{"formula": "GaN(0001), with NH2 on three in four of the top Ga atoms and NH3 on the rest", "case": "band of the wag of NH2 bonded to Ga (mixed with the rock of NH2 bonded to Ga; the highest in wavenumber of 3 such; 6 modes per cell), 1.0 nm² cell", "xc": "r²SCAN+rVV10", "remark": "the slab has an unscreened polarization field", "portion of the band attributable to the stated motion [%]": 60}
{"formula": "an isolated pair of neutral Ne and S atoms", "case": "lowest electronic state found", "xc": "scalar-relativistic r²SCAN", "E_HOMO at R = 0.8 Å [eV]": -4.66, "E_HOMO at R = 0.9 Å [eV]": -4.64, "E_HOMO at R = 1 Å [eV]": -4.76, "E_HOMO at R = 1.1 Å [eV]": -4.96, "E_HOMO at R = 1.2 Å [eV]": -5.19, "E_HOMO at R = 1.3 Å [eV]": -5.42}
{"formula": "Al(C2H5)F2(ads) → AlF2(ads) + C2H5(ads) on mixed-terminated (Al/Rh) RhAl(110)", "xc": "harmonic transition-state theory on r²SCAN+rVV10//rev-vdW-DF2", "remark": "the same calculation in rev-vdW-DF2 missed its lab check on barriers", "lg(k_fwd/s⁻¹) at 200 °C": 6.3, "lg(k_fwd/s⁻¹) at 300 °C": 7.3, "lg(k_fwd/s⁻¹) at 400 °C": 8.0, "log10 of the reverse rate constant in s⁻¹ at 300 °C, per site at unit coverages": 7.7, "log10 of the reaction probability per gas-surface collision at 300 °C": 0.0}
{"formula": "the gas-phase dissociative ionization e⁻ + NEt3 → CH3CHN(CH2CH3)2⁺ + H + 2 e⁻", "case": "parent molecule: triethylamine", "xc": "PBE0-D3(BJ)//ωB97X-D3(BJ)", "0 K thermochemical threshold energy [eV]": 8.57}
{"formula": "amorphous In-Ga-O with In:Ga = 1:2", "case": "H atom (neighbours Ga at 1.81 Å (which has 4 O), In at 1.87 Å (5 O); nearest O at 2.43 and 2.44 Å) at interstitial H (charge -1; as H on metal; nearest metals Ga at 1.8 Å, In at 1.9 Å, In at 2.7 Å, Ga at 2.9 Å and Ga at 3.4 Å)", "xc": "LAK on r²SCAN geometries", "remark": "such values missed their lab check, which had only other elements; a learned potential made the glass; usually not the lowest form at this charge", "²H quadrupole coupling constant C_Q [MHz]": 0.074, "electric-field-gradient (EFG) asymmetry η": 0.05}
{"formula": "zinc-blende BP", "case": "Sb_B", "xc": "r²SCAN with HSE06 band edges", "remark": "an unsure finite-size correction", "ZPL position for hole capture by a center of charge +1 [eV]": 1.09, "E_rel (h⁺ capture at q = +1) [eV]": 0.08, "full width at half maximum of the emission band at 300 K for hole capture at charge +1 [eV]": 0.15}
{"formula": "InGaZnO4 (amorphous, low density, 4.75 g/cm³)", "case": "Zn atom (bonded to 4 O at 1.92 to 2.10 Å), no defects, quench #1", "xc": "DFT-r2SCAN", "remark": "such values missed their lab check; a learned potential made the glass", "⁶⁷Zn quadrupole coupling constant (C_Q) [MHz]": 22.8, "electric-field-gradient (EFG) asymmetry η": 0.24}
{"formula": "bare Pt(111) versus amorphous SiO2 with 4.1 OH per nm²", "case": "initial uptake of HfCl4 after the inhibitor trimethoxy(propyl)silane (100 Pa; a layer with a one-molecule gap in each cell wherever it stays), precursor at 10 Pa", "xc": "transition-state theory on r²SCAN+rVV10 (no better than guessing on published processes)", "remark": "this method missed its lab check on sticking probabilities; first steps on ideal surfaces, not a film's selectivity; one patch of a glass that a learned potential made; the slab has a lower form; this approach missed its lab check on selectivity; uptake on Pt(111) is rough", "lg of the substrate-to-substrate uptake rate ratio, Pt(111) divided by SiO2, T = 150 °C": 0.0, "lg of the substrate-to-substrate uptake rate ratio, Pt(111) divided by SiO2, T = 250 °C": 0.0, "lg of the substrate-to-substrate uptake rate ratio, Pt(111) divided by SiO2, T = 350 °C": 0.0}
{"formula": "SiBr2CH3* dissociation into SiBrCH3* and Br* on the Si-terminated C49-TiSi2(021) surface (a < c < b)", "xc": "optB88-vdW//rev-vdW-DF2", "remark": "not checked against measurements", "surface reaction energy ΔE, each adsorbate in its own cell [eV]": -0.54}
{"formula": "gas-phase dissociative electron attachment e⁻ + Si(OH)(OMe)2 → Si(OH)(OMe) + OCH3⁻", "xc": "PBE0-D3(BJ)//ωB97X-D3(BJ)", "remark": "not checked against measurements", "0 K thermochemical threshold energy [eV]": 1.41}
{"formula": "isolated neutral B–Ca diatomic system", "case": "head-on approach along the lowest potential curve found, at the stated c.m. energy", "xc": "scalar-relativistic CCSD(T)", "remark": "not checked against measurements", "minimum internuclear distance at a collision energy of 1000 eV [angstrom]": 0.3023, "minimum internuclear distance at a collision energy of 3000 eV [angstrom]": 0.1758}
{"formula": "gas-phase reaction CH3CH2OH + SiH(NH2)3 → H2 + Si(NH2)3(OCH2CH3)", "case": "second reactant: a molecular model of a hydride on nitride; surface modeled: silicon nitride", "xc": "ωB97X-D3(BJ)", "ΔS_r(T = 298 K, P = 1 bar) [J/(mol K)]": -44.1, "ΔZPVE from reactants to products [kJ/mol]": -18.3}
{"formula": "Mg-doped monoclinic HfO2 (P21/c) with Mg on 6.25% of cation sites and charge-compensating vacancies on 3.12% of O sites", "case": "epitaxial constraint: polar phase (111), biaxial strain 0%, orientation of lowest energy for this phase, 1 SQS, Hf30Mg2O62", "xc": "r²SCAN+rVV10", "remark": "the monoclinic phase is strongly distorted", "average effective coordination number of Mg": 5.2, "average first-shell bond length of Mg [angstrom]": 2.099, "average effective coordination number of Hf": 6.2, "average first-shell bond length of Hf [angstrom]": 2.112, "average effective coordination number of O": 3.2, "average first-shell bond length of O [angstrom]": 2.114}
{"formula": "Si(100)-(2×1) surface with every surface dimer terminated by one Cl per atom", "case": "etch step (*Si)SiCl3 + *Si-Cl → *Si-*Si + SiCl4(g) (SiCl4 leaving, with a neighbour's Cl; once the site has reacted with 2 Cl2), periodic surface cell, 1.18 nm² in area", "xc": "HSE06-D3(BJ)//r²SCAN+rVV10 with a ωB97M-V cluster correction", "remark": "r2SCAN+rVV10 missed its lab check on desorption; includes the strain of a crowded layer", "reaction energy including product desorption [eV]": -0.24}
{"formula": "alpha-quartz SiO2", "sg": "P3_221, trigonal", "case": "B_i, charge +3, C2 symmetry, local vibrational mode: the 3rd highest of 4, in a phonon gap", "xc": "DFT-r2SCAN", "mode kinetic energy fraction on the defect B": 0.33, "highest single-atom kinetic energy fraction of the mode among 3 O neighbors at 1.51 Å from the defect B atom": 0.18, "fractional contribution to the kinetic energy of the mode from one oxygen atom located 1.52 Å from the defect boron": 0.17, "kinetic energy distribution (KED) fraction for the 2nd most contributing of 3 O atoms located 1.51 Å from the defect B": 0.06, "fractional contribution to the mode's kinetic energy from the 3rd largest contributor of 3 oxygen atoms 1.51 Å from the defect's boron": 0.06, "fraction of the mode's kinetic energy on a nearby Si atom": 0.04}
{"formula": "reaction MoH2(EtCp)2* + H* → MoH2(EtCp)* + EtCpH* on Mo(110)", "case": "EtCpH: 1-ethylcyclopentadiene", "xc": "harmonic transition-state theory on RPBE//rev-vdW-DF2", "remark": "a much lower path may exist; only an estimate, as no saddle converged", "base-10 logarithm of the per-site forward rate constant in s⁻¹ at 200 °C and unit coverages": -12.8, "base-10 logarithm of the per-site forward rate constant in s⁻¹ at 300 °C and unit coverages": -8.2, "base-10 logarithm of the per-site forward rate constant in s⁻¹ at 400 °C and unit coverages": -5.0, "log10 of the reverse rate constant in s⁻¹ at 300 °C, per site at unit coverages": -5.8}
{"formula": "gas-phase reaction [B(NEt2)3]2 → 2 B(NEt2)3", "xc": "PBE0-D3(BJ)", "remark": "not checked against measurements; the dimer is a loose pair", "dissociation enthalpy at 298 K [kJ/mol]": 29.3, "reaction entropy change at 298 K, 1 bar [J/(mol K)]": 189}
{"formula": "TiO2 (anatase, 8 f.u.) with La on 1 of the Ti sites and F on 1 of the O sites", "case": "lowest-energy arrangement identified, unstressed, Cm, a ≤ b in the ideal anatase setting", "xc": "DFT (LDA)", "remark": "not checked against measurements; functionals give different space groups", "unit-cell edge length a [angstrom]": 3.740, "b [angstrom]": 3.750, "lattice parameter c [angstrom]": 10.245, "volume per formula unit [Å3]": 35.91, "maximum deviation of the cell angles from 90° [°]": 1.3}
{"formula": "CHCHCHCHCHO(ads) → CHCHCHCHCO(ads) + H(ads) on the Co(0001) surface", "xc": "RPBE//rev-vdW-DF2", "remark": "not checked against measurements", "surface reaction energy ΔE, each adsorbate in its own cell [eV]": -0.15}
{"formula": "t-phase (P42/nmc) HfO2 with Sn dopants on 6.25% of cation sites and non-charge-compensating vacancies on 1.56% of O sites", "case": "fully relaxed Hf30Sn2O63 supercell, one special quasi-random structure", "xc": "DFT-HSE06", "remark": "not checked against measurements; the tetragonal cell is distorted, and is tetragonal only on average", "orientationally averaged ε_∞": 4.49}
{"formula": "CH3CH(CH3)NC(CH3)N/NiAl(110) with mixed Al/Ni termination", "xc": "optB88-vdW//rev-vdW-DF2", "remark": "the same calculation in rev-vdW-DF2 missed its lab check", "E_f [CH4(g)/NH3(g)/H2(g) reference] [eV]": 3.25}
{"formula": "gaseous Co2(CO)8", "case": "name: dicobalt octacarbonyl", "xc": "binary-encounter-Bethe (BEB) theory on Hartree-Fock orbitals with an ωB97M-V threshold", "remark": "not checked against measurements; its ionization threshold is unsure; Hartree-Fock's electronic state may differ from DFT's", "σ_ion (total, electron impact, 8 eV) [Å²]": 0.0613, "σ_ion (total, electron impact, 10 eV) [Å²]": 0.395, "σ_ion (total, electron impact, 12 eV) [Å²]": 0.811, "σ_ion (total, electron impact, 15 eV) [Å²]": 1.64, "σ_ion (total, electron impact, 20 eV) [Å²]": 4.19, "σ_ion (total, electron impact, 30 eV) [Å²]": 11.7}
{"formula": "non-crystalline In–Ga–Zn oxide with [In]:[Ga]:[Zn] = 2:1:1", "case": "In atom (bonded to 6 O and 1 H; to 6 O without the defect; 1.98 Å from the defect) at interstitial H (charge -1; as H on metal; nearest metals Zn at 1.6 Å, In at 2.0 Å, In at 2.4 Å, Zn at 2.8 Å and Ga at 3.7 Å)", "xc": "LAK on r²SCAN geometries", "remark": "such values missed their lab check, which had only other elements; a learned potential made the glass; usually not the lowest form at this charge; includes a lasting rearrangement of the glass", "¹¹⁵In quadrupole coupling C_Q (eQV_zz/h) [MHz]": 145}
{"formula": "adsorbed cyclo[C(C(C)(CH3))CCC(C)CHCH] on the Ru(0001) surface", "xc": "optB88-vdW//rev-vdW-DF2", "remark": "the same calculation in rev-vdW-DF2 missed its lab check", "energy of formation from CH4(g) and H2(g) [eV]": 10.60}